a-InGaZnO$_4$ (cooling rate 270 K/ps), O atom (bonded to 1 In and 2 Ga; 3.15 Å from the defect) at an O vacancy (charge +2; the missing O was bonded to 1 In, 1 Ga and 1 Zn; nearest metals Ga at 1.7 Å, Zn at 2.4 Å, In at 2.9 Å, Zn at 3.1 Å and In at 3.6 Å); r²SCAN (remark: not checked against measurements; a learned potential made the glass; the structure isn't a minimum in HSE06; without the cell's charged background, about 0.2 eV higher per unit of positive charge; with the core hole its sign may differ); initial-state O 1s binding energy relative to the average for oxygen in the defect-free film 0.12 eV; initial-state ΔBE(O 1s) vs. the same atom without the defect 0.35 eV